DFT results

the reaction Ru(C2H5)Cp(CO)2* → Ru(C2H4)Cp(CO)2* + H* on Ru(0001) precovered with 3.8 NH per nm² (surface cell area 1.59 nm²) was studied in harmonic transition-state theory on r²SCAN+rVV10//rev-vdW-DF2 (remark: the same calculation in rev-vdW-DF2 missed its lab check on clean surfaces' barriers; may be too fast, as any rise to the separated fragments isn't counted), where its log10 of the forward rate constant in s⁻¹ at 200 °C equals 4.8, its log10 of the forward rate constant in s⁻¹ at 300 °C equals 6.2, its log10 of the forward rate constant in s⁻¹ at 400 °C equals 7.3 and its log10 of the unblocked reaction probability per gas-surface encounter at 300 °C (no blocking by the layer) equals 0.0.
Within harmonic transition-state theory on r²SCAN+rVV10//rev-vdW-DF2, the dissociation of adsorbed C2H6 into adsorbed C2H5 and H on Mo(110) (remark: the same calculation in rev-vdW-DF2 missed its lab check on barriers) is found to have a log10 of the forward rate constant in s⁻¹ at 200 °C of 6.5, a log10 of the forward rate constant in s⁻¹ at 300 °C of 7.4, a log10 of the forward rate constant in s⁻¹ at 400 °C of 8.0, a 300 °C reverse rate constant per site at unit coverages, log10(k/s⁻¹) of 0.5 and a reactive sticking coefficient at 300 °C (log10) of -4.0.
Within harmonic transition-state theory on RPBE//rev-vdW-DF2, the surface reaction HI_ads + Cl_ads → HCl_ads + I_ads on Rh(111) is found to have a log10 of the forward rate constant in s⁻¹ at 200 °C, per site at unit coverages of 11.0, a log10 of the forward rate constant in s⁻¹ at 300 °C, per site at unit coverages of 11.2, a log10 of the forward rate constant in s⁻¹ at 400 °C, per site at unit coverages of 11.3 and a 300 °C reverse rate constant per site at unit coverages, log10(k/s⁻¹) of 5.9.